Simulation summary

tetragonal Al3CuP2Se2 (space group P-4m2)
functional: PBEsol+U+SOC
C13: 61.22 GPa
C33: 107.5 GPa
C44: 44.95 GPa
Poisson's ratio (Voigt–Reuss–Hill average): 0.302
longitudinal sound velocity vl (polycrystalline): 5.891 km/s
transverse elastic wave velocity in the polycrystal: 3.138 km/s

Ni3In (space group P63/mmc)
functional: PBEsol
C13: 121.4 GPa
C33: 317.7 GPa
C44: 61.08 GPa
largest local spin magnetic moment μ_spin: 0.180 Bohr magnetons
Poisson's ratio (Voigt–Reuss–Hill average): 0.338
longitudinal sound velocity vl (polycrystalline): 5.192 km/s

rhombohedral Ni4Ti (space group R-3m)
functional: PBEsol
C13: 126.1 GPa
C33: 382.9 GPa
C44: 58.52 GPa
largest local spin magnetic moment μ_spin: 0.600 Bohr magnetons
Poisson's ratio (Voigt–Reuss–Hill average): 0.342
longitudinal sound velocity vl (polycrystalline): 5.840 km/s

rhombohedral GaZr2B (space group R-3m)
functional: HSE06
C13: 81.41 GPa
C33: 119.1 GPa
C44: 70.93 GPa
Poisson's ratio (Voigt–Reuss–Hill average): 0.277
longitudinal sound velocity vl (polycrystalline): 5.483 km/s
transverse elastic wave velocity in the polycrystal: 3.046 km/s

rhombohedral AlCo4Mn2Ge (space group R-3m)
functional: PBEsol
C13: 114.1 GPa
C33: 436.3 GPa
C44: 94.08 GPa
largest local spin magnetic moment μ_spin: 2.777 Bohr magnetons
Poisson's ratio (Voigt–Reuss–Hill average): 0.287
longitudinal sound velocity vl (polycrystalline): 6.669 km/s

tetragonal MnSrSb (space group P4/nmm), pressurized to 4.5 GPa
functional: HSE06
C13: 36.51 GPa
C33: 113.0 GPa
C44: 28.78 GPa
largest local spin magnetic moment μ_spin: 4.323 Bohr magnetons
Poisson's ratio (Voigt–Reuss–Hill average): 0.260
longitudinal sound velocity vl (polycrystalline): 4.405 km/s

tetragonal Al6Ni2Co3Rh (space group I4/mmm)
functional: PBEsol
C13: 169.6 GPa
C33: 214.5 GPa
C44: 134.3 GPa
largest local spin magnetic moment μ_spin: 0.282 Bohr magnetons
Poisson's ratio (Voigt–Reuss–Hill average): 0.319
longitudinal sound velocity vl (polycrystalline): 6.643 km/s

α-ditantalum carbide
functional: PBEsol
C13: 151.4 GPa
C33: 522.4 GPa
C44: 137.6 GPa
Poisson's ratio (Voigt–Reuss–Hill average): 0.269
longitudinal sound velocity vl (polycrystalline): 5.571 km/s
transverse elastic wave velocity in the polycrystal: 3.132 km/s

Cu3AgAl4O8 (space group R-3m)
functional: r2SCAN
C13: 85.74 GPa
C33: 573.3 GPa
C44: 35.92 GPa
Poisson's ratio (Voigt–Reuss–Hill average): 0.305
longitudinal sound velocity vl (polycrystalline): 7.340 km/s
transverse elastic wave velocity in the polycrystal: 3.885 km/s

rhombohedral Ag3CoSr4 (space group R-3m)
functional: PBEsol
remark: not the ground state
C13: 19.74 GPa
C33: 58.08 GPa
C44: 16.24 GPa
largest local spin magnetic moment μ_spin: 0.958 Bohr magnetons
Poisson's ratio (Voigt–Reuss–Hill average): 0.280
longitudinal sound velocity vl (polycrystalline): 3.102 km/s

tetragonal PdIr (space group I41/amd), lattice fixed to that of IrNi
functional: PBEsol
C13: 463.7 GPa
C33: 823.1 GPa
C44: 273.5 GPa
Poisson's ratio (Voigt–Reuss–Hill average): 0.328
longitudinal sound velocity vl (polycrystalline): 6.677 km/s
transverse elastic wave velocity in the polycrystal: 3.376 km/s

rhombohedral cadmium(II) telluride (space group R-3m)
functional: r2SCAN+D3(BJ)
C13: 9.97 GPa
C33: 25.28 GPa
C44: 9.05 GPa
Poisson's ratio (Voigt–Reuss–Hill average): 0.276
observed: CdTe (zincblende, F-43m): Poisson's ratio = 0.41

AgIn4I5 (space group R-3m)
functional: r2SCAN
C13: 16.77 GPa
C33: 25.71 GPa
C44: 10.69 GPa
Poisson's ratio (Voigt–Reuss–Hill average): 0.410
longitudinal sound velocity vl (polycrystalline): 2.145 km/s
transverse elastic wave velocity in the polycrystal: 0.837 km/s

hexagonal CdK2 (space group P6/mmm)
functional: HSE06
C13: 1.44 GPa
C33: 16.35 GPa
C44: 0.76 GPa
Poisson's ratio (Voigt–Reuss–Hill average): 0.401
longitudinal sound velocity vl (polycrystalline): 1.867 km/s
transverse elastic wave velocity in the polycrystal: 0.759 km/s

Fe9Al2Pt (space group P-3m1)
functional: PBEsol
C13: 69.80 GPa
C33: 332.3 GPa
C44: 49.99 GPa
largest local spin magnetic moment μ_spin: 2.279 Bohr magnetons
Poisson's ratio (Voigt–Reuss–Hill average): 0.344
longitudinal sound velocity vl (polycrystalline): 5.151 km/s

trigonal Al2Mn2Si (space group P-3m1)
functional: PBEsol
C13: 48.27 GPa
C33: 281.2 GPa
C44: 80.77 GPa
largest local spin magnetic moment μ_spin: 1.643 Bohr magnetons
Poisson's ratio (Voigt–Reuss–Hill average): 0.296
longitudinal sound velocity vl (polycrystalline): 7.010 km/s

trigonal Sn3HfSSe7 (space group P3m1)
functional: rVV10
C13: 16.64 GPa
C33: 34.92 GPa
C44: 8.89 GPa
Poisson's ratio (Voigt–Reuss–Hill average): 0.274

rhombohedral Sr2AsI (space group R-3m)
functional: rev-vdW-DF2
C13: 17.49 GPa
C33: 43.86 GPa
C44: 19.04 GPa
Poisson's ratio (Voigt–Reuss–Hill average): 0.236
longitudinal sound velocity vl (polycrystalline): 3.508 km/s
transverse elastic wave velocity in the polycrystal: 2.061 km/s

GdPt3Ge (space group P4mm), on the lattice of ScPt3Ge
functional: r2SCAN
C13: 92.14 GPa
C33: 214.9 GPa
C44: 51.77 GPa
largest local spin magnetic moment μ_spin: 7.045 Bohr magnetons
Poisson's ratio (Voigt–Reuss–Hill average): 0.306
longitudinal sound velocity vl (polycrystalline): 3.989 km/s

Fr2SnH6 (space group P-3m1)
functional: r2SCAN
C13: 8.49 GPa
C33: 19.05 GPa
C44: 10.12 GPa
Poisson's ratio (Voigt–Reuss–Hill average): 0.242
longitudinal sound velocity vl (polycrystalline): 2.296 km/s
transverse elastic wave velocity in the polycrystal: 1.340 km/s

tetragonal BiIn2S (space group P4/mmm)
functional: PBEsol
C13: 24.87 GPa
C33: 123.5 GPa
C44: 18.04 GPa
Poisson's ratio (Voigt–Reuss–Hill average): 0.309
longitudinal sound velocity vl (polycrystalline): 3.451 km/s
transverse elastic wave velocity in the polycrystal: 1.815 km/s

rhombohedral ScTi2N (space group R-3m), lattice fixed to that of Ti2GaN
functional: PBEsol
C13: 112.8 GPa
C33: 284.3 GPa
C44: 44.53 GPa
Poisson's ratio (Voigt–Reuss–Hill average): 0.324
longitudinal sound velocity vl (polycrystalline): 7.438 km/s
transverse elastic wave velocity in the polycrystal: 3.798 km/s

tetragonal Al2Ir2FeMnTa2 (space group P-4m2)
functional: r2SCAN
C13: 180.3 GPa
C33: 370.6 GPa
C44: 138.8 GPa
largest local spin magnetic moment μ_spin: 1.570 Bohr magnetons
orbital magnetic moment of the most magnetic element: 0.007 Bohr magnetons
Poisson's ratio (Voigt–Reuss–Hill average): 0.290

hexagonal PdK2 (space group P6/mmm)
functional: PBEsol
C13: 7.88 GPa
C33: 27.98 GPa
C44: 3.17 GPa
Poisson's ratio (Voigt–Reuss–Hill average): 0.400

L10 IrV
functional: HSE06
C13: 213.4 GPa
C33: 513.1 GPa
C44: 153.6 GPa
Poisson's ratio (Voigt–Reuss–Hill average): 0.314
longitudinal sound velocity vl (polycrystalline): 5.726 km/s
transverse elastic wave velocity in the polycrystal: 2.981 km/s

rhombohedral PbMg5SSe5 (space group R3)
functional: PBEsol
C13: 34.21 GPa
C33: 46.58 GPa
C44: 13.65 GPa
Poisson's ratio (Voigt–Reuss–Hill average): 0.379
longitudinal sound velocity vl (polycrystalline): 3.850 km/s
transverse elastic wave velocity in the polycrystal: 1.699 km/s

tetragonal CuNi2Rh4Co (space group P4mm), lattice fixed to that of CoPt4Ni2Cu
functional: PBEsol
C13: 142.7 GPa
C33: 224.3 GPa
C44: 120.2 GPa
largest local spin magnetic moment μ_spin: 1.737 Bohr magnetons
Poisson's ratio (Voigt–Reuss–Hill average): 0.289
longitudinal sound velocity vl (polycrystalline): 5.208 km/s

hexagonal CoMnP (space group P-62m), lattice fixed to that of MnRhP
functional: PBEsol
C13: 41.38 GPa
C33: 165.4 GPa
C44: 61.28 GPa
largest local spin magnetic moment μ_spin: 3.093 Bohr magnetons
Poisson's ratio (Voigt–Reuss–Hill average): 0.197
longitudinal sound velocity vl (polycrystalline): 5.181 km/s

trigonal MgCa2S3 (space group P-3m1)
functional: WC
C13: 40.75 GPa
C33: 115.1 GPa
C44: 49.90 GPa
Poisson's ratio (Voigt–Reuss–Hill average): 0.229
longitudinal sound velocity vl (polycrystalline): 6.796 km/s
transverse elastic wave velocity in the polycrystal: 4.028 km/s

Sc2S2Se (space group R-3m)
functional: r2SCAN+D3(BJ)
C13: 13.40 GPa
C33: 48.63 GPa
C44: 9.89 GPa
Poisson's ratio (Voigt–Reuss–Hill average): 0.265

tetragonal Zn2Fe5Cr (space group I4/mmm)
functional: rVV10
remark: doubtful
C13: 119.7 GPa
C33: 224.9 GPa
C44: 129.1 GPa
largest local spin magnetic moment μ_spin: 1.780 Bohr magnetons
magnetocrystalline anisotropy energy (MAE, easy axis positive): 0.097 meV per atom
Ku: 1.315 MJ/m³

trigonal SnAlO3 (space group P-31m)
functional: r2SCAN
C13: 58.10 GPa
C33: 172.2 GPa
C44: 24.83 GPa
Poisson's ratio (Voigt–Reuss–Hill average): 0.315
longitudinal sound velocity vl (polycrystalline): 6.274 km/s
transverse elastic wave velocity in the polycrystal: 3.264 km/s